Simulation summary

crystal & functional & remark & result \\
\hline
cubic CoSi$_{2}$(111) on top of cubic GeTe(111) & r2SCAN+rVV10 with HSE06 band edges & this method failed a lab check: a barrier's change between two metals on one substrate & Schottky barrier Φ$_{n}$ 0.49 eV; Schottky barrier Φ$_{p}$ -0.21 eV \\
interface between HfSn and AlGaN$_{2}$(0001) & r2SCAN with HSE06 band edges & this method failed its lab check & Schottky barrier Φ$_{n}$ 1.56 eV; Schottky barrier Φ$_{p}$ 2.63 eV \\
Au$_{3}$Al/a-Al$_{2}$O$_{3}$ & r2SCAN & a learned potential made the glass; this method failed a lab check: effective work function on HfO₂ & effective work function of the metal on the dielectric 4.346 eV \\
1L-W$_{0.25}$Mo$_{0.75}$S$_{2}$/1L-GaSe & HSE06 with r2SCAN's spin-orbit shift & - & calculated E$_{g}$(GaSe) 2.983 eV; calculated E$_{g}$(W0.25Mo0.75S2) 2.064 eV \\
tetragonal Rb$_{2}$HgO$_{2}$(001) on tetragonal BaS$_{3}$(100) & r2SCAN+rVV10 & - & ideal work of separation (W$_{sep}$) 0.17 J m-2; shortest interfacial contact distance 3.36 Å; interface dipole potential -0.68 eV \\
hexagonal WC(11$\bar{2}$0) on monoclinic Nb$_{2}$O$_{5}$(100) & r2SCAN+rVV10 & - & shortest interfacial contact distance 2.00 Å; interface dipole potential -0.30 eV \\
hexagonal NbAu$_{2}$(10$\bar{1}$1) on top of hexagonal AlN(10$\bar{1}$0) & r2SCAN+rVV10 with HSE06 band edges & this method failed a lab check: a barrier's change between two metals on one substrate & Schottky barrier Φ$_{n}$ 2.91 eV; Schottky barrier Φ$_{p}$ 2.74 eV \\
monoclinic MgWO$_{4}$(010) with a cubic CsH(111) overlayer & r2SCAN+rVV10 with HSE06 band edges & - & valence band offset of CsH with respect to MgWO$_{4}$ 4.26 eV; conduction band offset of CsH with respect to MgWO$_{4}$ 2.67 eV \\
AlP$_{0.5625}$As$_{0.4375}$/GaP$_{0.6875}$As$_{0.3125}$ heterostructure, (001) orientation, at the in-plane lattice constant of GaP & HSE06 with spin–orbit coupling & - & conduction band offset of GaP0.6875As0.3125 with respect to AlP0.5625As0.4375 0.572 eV; valence band offset of AlP0.5625As0.4375 with respect to GaP0.6875As0.3125 -0.506 eV; calculated E$_{g}$(AlP0.5625As0.4375) 1.872 eV; calculated E$_{g}$(GaP0.6875As0.3125) 1.939 eV \\
tetragonal SrNb$_{4}$O$_{6}$(001) on top of cubic BaO(100) & r2SCAN+rVV10 with HSE06 band edges & this method failed a lab check: a barrier's change between two metals on one substrate & Schottky barrier Φ$_{n}$ 0.15 eV; Schottky barrier Φ$_{p}$ 3.07 eV \\
P21/m Ta2Se3(10-1) on R3m GeTe(11-20) & r2SCAN+rVV10 with HSE06 band edges & this method failed a lab check: a barrier's change between two metals on one substrate & Schottky barrier Φ$_{n}$ 0.50 eV \\
hexagonal Zr$_{5}$Al$_{3}$C(10$\bar{1}$0) on cubic FeS$_{2}$(100) & r2SCAN+rVV10 & - & shortest interfacial contact distance 2.24 Å; interface dipole potential 0.09 eV \\